Computed values

Crystal & Space group & System & Theory & Remark & WF [eV] \\
\hline
SrTl$_3$ (111) surface & Pm$\bar{3}$m, cubic & 14.1 Å film & HSE06 hybrid DFT & - & 3.26 \\
SrAgAl2Si & Imm2 & (010) surface, 8.8 Å film & vdW-DF-C09 & - & 3.35 \\
Mg2Pd3As2 & C2/m & (100) surface, 9.5 Å film & DFT-LDA & - & 4.79 \\
Y$_6$BS$_5$ (010) surface & C2/m, monoclinic & 11.6 Å film & r2SCAN+SOC & - & 2.39 \\
Sc5SeS5 & P-1 & (010) surface, 16.4 Å film & r2SCAN meta-GGA & - & 3.40 \\
Ba$_4$Mg$_3$ (101) surface & I4/mmm, tetragonal & 12.5 Å film & DFT (PBEsol) & - & 2.55 \\
Ti$_6$CoSe$_2$ (10$\bar{1}$0) surface & P$\bar{6}$2m, hexagonal & 5.9 Å film & r2SCAN meta-GGA & - & 3.78 \\
TaMoNiAl (110) surface & F$\bar{4}$3m, cubic & 10.8 Å film & vdW-DF3-opt2 & - & 4.66 \\
TiCoNi$_2$Al$_2$ (010) surface & Cmmm, orthorhombic & 12.4 Å film & DFT (PBEsol) & - & 4.88 \\
Sc$_6$Sn$_2$O (0001) surface & P$\bar{3}$m1, trigonal & 10.2 Å film & HSE06 hybrid DFT & - & 3.90 \\
NbAu2Ag & R3m & (11-20) surface, 8.7 Å film & r2SCAN meta-GGA & - & 4.45 \\
CuTiGe (11$\bar{2}$0) surface & P6$_3$mc, hexagonal & 4.1 Å film & r2SCAN+SOC & - & 4.36 \\
Sc$_2$PdAg (110) surface & Fm$\bar{3}$m, cubic & 4.7 Å film & HSE06 hybrid DFT & - & 3.41 \\
CoCr2Se4 & C2/m & (001) surface, 5.4 Å film & DFT (PBEsol) & - & 5.06 \\
In$_5$P$_3$As$_2$ (11$\bar{2}$0) surface & R$\bar{3}$m, rhombohedral & 5.8 Å film & DFT (PBEsol) & - & 4.45 \\
Ni$_3$GeSi$_2$ (100) surface & P2$_1$/m, monoclinic & 11.4 Å film & OFR2 & - & 4.71 \\
Cu$_2$HgSiSe$_2$Te$_2$ (110) surface & Fmm2, orthorhombic & 14.8 Å film & HSE06 hybrid DFT & doubtful: this k-mesh is coarse for a metal & 5.59 \\
W$_4$Mo$_5$ (110) surface & I4/mmm, tetragonal & 6.7 Å film & vdW-DF-C09 & - & 4.55 \\
B19 WIr (110) surface & - & 8.2 Å film & HSE06 hybrid DFT & - & 4.50 \\
Pd$_2$Ag$_7$ (0001) surface & P$\bar{3}$1m, trigonal & 20.8 Å film & r2SCAN+SOC & doubtful & 4.42 \\
Co$_2$Pd$_2$Ni$_3$ (110) surface & Imm2, orthorhombic & 10.4 Å film & DFT-LDA & - & 5.17 \\
CoCu$_3$Al$_6$ (11$\bar{2}$0) surface & P3m1, trigonal & 4.1 Å film & WC & - & 4.43 \\
BaZnGe & - & film with its surfaces parallel to the (11$\bar{2}$0) planes, about 9 Å thick, with La for the outermost Ba & optB88-vdW & - & 3.18 \\
AuAg$_3$ (001) surface & Cmcm, orthorhombic & 9.4 Å film & DFT (PBEsol) & - & 4.64 \\
Ir$_2$PdSn$_4$ (10$\bar{1}$1) surface & R$\bar{3}$m, rhombohedral & 7.2 Å film & HSE06 hybrid DFT & - & 4.40 \\
Cu$_2$Ni$_3$Sn$_2$ (010) surface & Cm, monoclinic & 9.7 Å film & HSE06 hybrid DFT & - & 4.43 \\
LaRh$_2$Si$_2$N (100) surface & I4/mmm, tetragonal & 8.0 Å film & HSE12s & - & 3.92 \\
InSn$_3$Se$_4$ (110) surface & P4/mmm, tetragonal & 11.8 Å film & DFT (PBEsol) & - & 4.14 \\
Fe$_3$Co$_2$ (001) surface & I4/mmm, tetragonal & 7.0 Å film & r2SCAN meta-GGA & - & 3.88 \\
Ag7Cu & Cmmm & (100) surface, 15.5 Å film & DFT (PBEsol) & - & 4.35 \\
Sc$_5$ZrRu$_6$ (001) surface & Immm, orthorhombic & 20.2 Å film & HSE06 hybrid DFT & - & 4.00 \\
W$_4$Ni$_3$ (010) surface & Cm, monoclinic & 6.6 Å film & WC & doubtful: the cell's symmetry or starting geometry may have kept it from a lower structure & 3.92 \\